Calculated properties

We ran DFT (r2SCAN) on the Ta(Nb) defect (site 1 of 3) in Nb₃V₂CN₄ (No. 156) (site fraction 1/12) and found that its substitution energy is -0.05 eV.
We ran DFT-PBEsol on selenium(VI) oxide (No. 182) and found that its calculated band gap is 0.00 eV.
We ran DFT (r2SCAN) on ordered In₀.₅Al₀.₅As₀.₅Sb₀.₅ (100) (No. 59) (17.5-Å-thick slab) and found that its work function is 4.15 eV.
When Fr₂HgF₂Cl₂ (100) (No. 139) (9.9-Å-thick slab) is calculated with DFT-PBEsol, the electron affinity is 3.12 eV.
When the (110) surface of ZrNiBi (F-43m) (6.6 Å film) is calculated with r2SCAN+rVV10, the surface energy is 1.19 J/m2.
When the neutral Va(Mg) defect (next to 5 Mg and 3 Pt) in Mg₅Pt₂ (No. 2) (28-atom host supercell, Pt-rich regime) is calculated with MACE-MPA-0 (machine-learned potential), the defect formation energy is 0.45 eV.
When ordered Ba₀.₅Ca₀.₅PtGa (112̄0) (No. 164) (4.4-Å-thick slab) is calculated with vdW-DF (remark: doubtful: it includes the strain energy of another functional's geometry), the surface energy is 0.77 J/m2.
When the neutral Alᵢ defect in In₂Ga₃Al₂Sb₇ (No. 44) (supercell of 28 atoms) is calculated with HSE12 (remark: doubtful), the net spin moment of the cell is 0.500 μB and the largest spin moment on one atom is 0.095 μB.
We ran DFT (r2SCAN) on the Si(Ga) defect (site 5 of 8) in ordered GaP₀.₂₅As₀.₆₂₅Sb₀.₁₂₅ (No. 6) (site fraction 1/16) and found that its calculated widest gap near the Fermi level is 0.251 eV and its calculated gap between filled and empty levels is 0.000 eV.
When MgTi₂Sn (No. 123) is calculated with PET-MAD-S 1.6 (machine-learned potential), the shear modulus (Hill average) is 54.03 GPa, the Young's modulus (Hill average) is 135.1 GPa, the elastic constant C11 is 136.1 GPa, the elastic constant C12 is 68.85 GPa, the elastic constant C13 is 63.54 GPa and the elastic constant C33 is 147.8 GPa.
We ran hybrid DFT (HSE06) on the Ge(P) defect (6-fold site) in Ca₃Al₂P₄ (No. 15) (site fraction 1/16) and found that its calculated widest gap near the Fermi level is 0.860 eV, its calculated gap between filled and empty levels is 0.646 eV, its net spin moment of the cell is 1 μB and its largest spin moment on one atom is 0.272 μB.
When the Sn(Se) defect (site 4 of 4) in 6R-tantalum(IV) selenide (25% Sn doping) is calculated with DFT (r2SCAN), the density of states within about 0.4 eV of the Fermi level is 0.456 states/eV per atom.
When the neutral Va(Ca) defect (next to 2 Al, 6 Ca and 6 Mg) in Ca₆Mg₅Al (No. 12) (supercell of 24 atoms) is calculated with optB88-vdW, the density of states within about 0.4 eV of the Fermi level is 0.749 states/eV per atom.
When MnCu₂Zn₆ (010) (No. 12) (5.7-Å-thick slab) is calculated with hybrid DFT (HSE06) (remark: not the ground state; doubtful: it includes the strain energy of another functional's geometry), the surface energy is 1.08 J/m2.
We ran MGGAC on ordered In₀.₅Ga₀.₅Te (101) (No. 140) (10.4-Å-thick slab) and found that its electron affinity is 4.29 eV.
We ran HISS on P substituting for S (site 2 of 2) in a sheet of Sn3S5Se (1 in 20) (remark: doubtful) and found that its electron affinity is 6.43 eV.